First-principles data

We ran MACE-MPA-0 (machine-learned potential) on the (100) surface of Ni3Cu7 (C2/m) (12.4 Å film) and found that its surface energy is 1.94 J/m².
When TiSn4Se10 (P-3m1) is calculated with DFT-LDA, the computed gap between filled and empty levels is 0.050 eV.
When a Sb substitutional on Te (Sb_Te) (site 1 of 2) in BaIn2Te4 (Cccm) (1 in 16) is calculated with DFT (PBEsol), the computed gap between filled and empty levels is 0.081 eV.
When CaMg3Ti4O12 (Pm) is calculated with MACE-MPA-0 (machine-learned potential), the highest zone-centre vibration of the computed cell is 788.8 cm⁻¹.
When silver aluminum sulfide (P3m1) is calculated with r2SCAN meta-GGA, the elastic constant C44 is 21.71 GPa, the Poisson's ratio (Hill average) is 0.322, the longitudinal speed of sound in a polycrystal is 5.395 km/s, the transverse speed of sound in a polycrystal is 2.767 km/s and the elastic Debye temperature is 350.2 K.
When Ru substituting for Ti in Ti2GaC MAX phase (P63/mmc) (1 in 16) is calculated with DFT (PBEsol), the substitution energy is 1.45 eV.
We ran MACE-MPA-0 (machine-learned potential) on a neutral Cs-on-K antisite (Cs_K) in Cs2KInBr4 (P2/m) (32-atom cell, from the pure elements) and found that its formation energy is -0.04 eV.
We ran DFT-LDA on the ordered In0.6Ga0.4Te (110) surface (I4/mmm) (9.1 Å film) (remark: doubtful) and found that its density of states within about 0.2 eV of the Fermi level is 0.480 states/eV per atom.
We ran HSE06+D3(BJ) on Te substituting for S (site 1 of 4) in 6R-TaS2 (R3m) (1 in 16) (remark: doubtful: the cells may differ in a second way, such as a distortion that only some of them made, so their differences needn't come from the stated change) and found that its density of states within about 0.4 eV of the Fermi level is 0.355 states/eV per atom.
We ran SevenNet-0 (machine-learned potential) on ZnCu (Fd-3m) and found that its shear modulus (Hill average) is 16.04 GPa, its Young's modulus (Hill average) is 45.82 GPa, its elastic constant C11 is 117.5 GPa, its elastic constant C12 is 100.1 GPa, its elastic constant C44 is 24.16 GPa and its Poisson's ratio (Hill average) is 0.428. Experiment gives ZnCu (Pm-3m) a shear modulus of 36.9 GPa (298 K, Hill average of single-crystal elastic constants, ultrasonic) and a Poisson's ratio of 0.356 (298 K, adiabatic, Hill average of single-crystal elastic constants, ultrasonic). Experiment gives ZnCu (bcc) a Young's modulus of 98.067 GPa (polycrystal).
When the (110) surface of Nb2RuTe4 (C2/m) (3.5 Å film) is calculated with r2SCAN meta-GGA, the surface energy is 0.79 J/m².
When the BaSrCdPBi (110) surface (Cmc21) (13.3 Å film) is calculated with rMS-RPBEl (remark: doubtful: it includes the strain energy of another functional's geometry), the surface energy is 0.57 J/m².
When a thin (100)-oriented layer of CsAgBr2 (about 10 Å thick) is calculated with HSE06 hybrid DFT, the electron affinity is 2.73 eV.
We ran r²SCAN0 on Rb2N3I (P4/mbm) and found that its computed widest gap near the Fermi level is 6.292 eV and its computed gap between filled and empty levels is 6.292 eV.
When the ordered W0.5Mo0.5 (010) surface (Cmme) (4.5 Å film) is calculated with r2SCAN meta-GGA, the surface energy is 3.11 J/m².
We ran r2SCAN meta-GGA on the (0001) surface of MgMn2F6 (R-3) (20.3 Å film) and found that its mean distance to the nearest neighbour is 1.989 Å and its shortest distance between two atoms is 1.892 Å.
We ran DFT-LDA on the MgRh3In2 (010) surface (Cmmm) (20.1 Å film) and found that its density of states within about 0.2 eV of the Fermi level is 0.403 states/eV per atom.
We ran r2SCAN meta-GGA on the Sr2Ag2PBi (11-20) surface (P3m1) (9.3 Å film) and found that its ionization potential is 3.91 eV.
We ran DFT-LDA on a thin (100)-oriented layer of FeIr2Rh (about 8 Å thick ({110} on the underlying tetragonal axes)) and found that its work function is 5.20 eV.
When ordered Zn1.5Cd1.5BPO7 (P1) is calculated with DFT (PBEsol) (remark: doubtful), the hole mass (harmonic mean over directions) is 3.358 m_e.
We ran HSE06+D3(BJ) on a neutral H interstitial (H_i) in CaSb2O4 (C2/m) (28-atom cell, from the pure elements) (remark: doubtful: it includes the strain energy of another functional's geometry) and found that its formation energy is 1.46 eV.
We ran HSE06 hybrid DFT on dipotassium ditelluride (P63/mmc) and found that its computed band gap is 1.50 eV.
We ran HISS+SOC on the CdSbO2Cl (010) surface (P21/m) (8.0 Å film) (remark: doubtful: it includes the strain energy of another functional's geometry) and found that its surface energy is 0.44 J/m².
When the BaNi3 (10-10) surface (R-3m) (11.7 Å film) is calculated with r2SCAN meta-GGA, the mean distance to the nearest neighbour is 2.447 Å, the distance between the film's outermost nuclei is 10.85 Å and the shortest distance between two atoms is 2.255 Å.